First-principles data

Ruddlesden-Popper Ba2ZrO4 [I4/mmm], at 12 GPa
functional: SOGGA
lowest q = 0 optical phonon frequency ν$_{opt}$ (minus sign if imaginary): 102.2 1/cm
ε$_∞$ (isotropic average): 4.702
polarization-averaged long-wavelength refractive index: 2.168
signed birefringence (n$_ε$ − n$_ω$): 0.054

barium metaantimonate [P4/mmm], -2% (001) biaxial strain
functional: PBEsol
lowest q = 0 optical phonon frequency ν$_{opt}$ (minus sign if imaginary): 116.4 1/cm

NaAuCdS$_2$ [P3m1]
functional: PBEsol
lowest q = 0 optical phonon frequency ν$_{opt}$ (minus sign if imaginary): 30.23 1/cm

BSi$_2$As [I$\bar{4}$2d]
functional: LDA
lowest q = 0 optical phonon frequency ν$_{opt}$ (minus sign if imaginary): 146.1 1/cm

L12 Ag$_3$In, shear strain of +3.6% between the [110] and [001] directions
functional: PET-MAD-S 1.6 (machine-learned potential)
lowest q = 0 optical phonon frequency ν$_{opt}$ (minus sign if imaginary): 90.44 1/cm

PbSi$_6$C$_7$ [I$\bar{4}$m2]
functional: GFN1-xTB (tight binding)
lowest q = 0 optical phonon frequency ν$_{opt}$ (minus sign if imaginary): 89.40 1/cm

TiTaPtAl3 [Amm2]
functional: PBEsol
lowest q = 0 optical phonon frequency ν$_{opt}$ (minus sign if imaginary): 83.30 1/cm
λ$_{ep}$: 0.287
300 K electron mean free path: 8.403 nm

RbBaSbCl$_6$ [P312]
functional: PET-OMAD-S+D3(BJ) (machine-learned potential)
remark: doubtful: it relaxed to a cell whose proportions differ from the given one's by over 8%
lowest q = 0 optical phonon frequency ν$_{opt}$ (minus sign if imaginary): -34.74 1/cm

Zr$_2$CuZn$_6$ [P6/mmm]
functional: PET-OMAD-S (machine-learned potential)
lowest q = 0 optical phonon frequency ν$_{opt}$ (minus sign if imaginary): 48.51 1/cm

RuCuP [F$\bar{4}$3m]
functional: PBEsol
lowest q = 0 optical phonon frequency ν$_{opt}$ (minus sign if imaginary): 221.3 1/cm
λ$_{ep}$: 0.441
300 K electron mean free path: 6.085 nm

BaMnGe [P4/nmm], -2% (100) biaxial strain
functional: r²SCAN
remark: doubtful: this method may have relaxed the cell to another structure than the given one
lowest q = 0 optical phonon frequency ν$_{opt}$ (minus sign if imaginary): 62.51 1/cm

ordered In$_{0.5}$Al$_{0.5}$Cl$_3$ [C2], -0.5% (001) biaxial strain
functional: PET-MAD-S 1.6+D3(BJ) (machine-learned potential)
lowest q = 0 optical phonon frequency ν$_{opt}$ (minus sign if imaginary): 83.29 1/cm

La$_4$Pt$_3$O$_8$ [I4/mmm]
functional: r²SCAN
lowest q = 0 optical phonon frequency ν$_{opt}$ (minus sign if imaginary): -31.80 1/cm

Zr$_2$SnPtSe$_8$ [P3m1], ε$_{biax}$ = +3% in the (0001) plane, all other strains zero
functional: rVV10
lowest q = 0 optical phonon frequency ν$_{opt}$ (minus sign if imaginary): 13.67 1/cm

LaEuPo2 [P4/mmm], +2.25% shear strain between [001] and [100]
functional: PBEsol
lowest q = 0 optical phonon frequency ν$_{opt}$ (minus sign if imaginary): 37.03 1/cm

TaZnAl2 [I-4m2]
functional: HSE06
lowest q = 0 optical phonon frequency ν$_{opt}$ (minus sign if imaginary): 137.8 1/cm